| crystal | symmetry | case | functional | remark | result |
|---|---|---|---|---|---|
| W | Im3̄m | substitutional Zn on the W site at the 1/2⟨111⟩ screw dislocation, b = 1/2⟨111⟩, ξ ∥ ⟨111⟩, defect repeated periodically every 8.2 Å along the line | DFT-PBEsol | - | nearest-neighbor distance of Zn in the bulk 2.75 angstrom; Löwdin partial charge of Zn in bulk material 1.11 e |
| Mo | Im-3m | Zn on Mo's site at the ⟨100⟩ edge dislocation, Burgers vector ⟨100⟩, line along ⟨011⟩, glide plane (011), one defect per 8.9 Å of line | DFT-PBEsol | - | nearest-neighbor distance of Zn in the bulk 2.74 angstrom; Löwdin partial charge of Zn in bulk material 1.06 e |
| Ge | Fd3̄m | Zn dopant on the Ge lattice site at the Shockley partial with 30° between its line and Burgers vector, Burgers vector 1/6⟨112⟩, line along ⟨110⟩, glide plane (111), core structure: glide set, with its core atoms paired along the line, one defect per 16.1 Å of line | DFT-r2SCAN | - | dNN(Zn) at the dislocation core, q = -2 2.38 angstrom; Loewdin partial charge of the zinc atom at the dislocation core, for overall defect charge -2 1.26 e; distance r from the core center, most stable site, charge state -2 3.3 angstrom; excess Voronoi volume, in the undecorated dislocation core, of the lowest-energy site for defect charge -2 5.8 % |
| an extra Zn atom in organosilicate glass (SiCOH) with two methyl groups to three Si | - | charge 0, mean over cells' lowest sites | DFT-r2SCAN | this method missed its lab check; the glass is a bond-switching model | shortest Zn–X distance (X = any atom) 2.75 angstrom |
| an extra Zn atom in amorphous AlN | - | charge +2, mean over cells' lowest sites | DFT-r2SCAN | this method missed its lab check; a learned potential made the glass | shortest Zn–X distance (X = any atom) 1.88 angstrom |
| GaAs | F4̄3m | Ga-site Zn at the 30° As-core Shockley partial, Burgers vector 1/6⟨112⟩, line along ⟨110⟩, glide plane (111), core structure: glide set, with its core atoms paired along the line, one defect per 16.0 Å of line | DFT-r2SCAN | - | nearest-neighbor distance of Zn in bulk, q = -1 2.43 angstrom; Löwdin charge of Zn in the bulk, charge state -1 1.26 e |
| Nb | Im3̄m | substitutional Zn on the Nb site at the 1/2⟨111⟩ edge dislocation, 1/2⟨111⟩(110) slip system, dislocation line along ⟨112⟩, one defect every 8.0 Å along the dislocation | DFT-PBEsol | - | shortest interatomic distance to Zn at the core 2.58 angstrom; Loewdin partial charge of the zinc atom at the dislocation core 1.08 e; distance of the lowest-energy site from the dislocation core centre 2.1 angstrom; excess Voronoi cell volume at its preferred segregation site in the solute-free core -3.1 % |